{"compound": "clean Ru(0001)", "system": "reaction [C2H3N3]* + Ru(tmm)(CO)3 → [C2H3N3]Ru(tmm)(CO)2* + CO (Ru(tmm)(CO)3 = tricarbonyl(trimethylenemethane)ruthenium) at a full inhibitor layer of 1,2,4-triazole (bound by triazole → C2H3N3*; 3.8 per nm²), less one molecule per cell,, 1.57 nm² surface unit cell", "method": "optB88-vdW//r2SCAN+rVV10", "remark": "not checked against measurements; other bonds change too", "reaction energy from the separated reactants to the separated products [eV]": -0.98}
{"compound": "the reaction MoH2(EtCp)2* + O* → MoH2(cyclo[C(CH2CH2)CHCHCHCH])(EtCp)* + OH* on Mo(110)", "method": "r2SCAN+rVV10//rev-vdW-DF2", "remark": "this method puts whole depositions too far uphill", "ΔE_rxn (species adsorbed separately) [eV]": 0.62}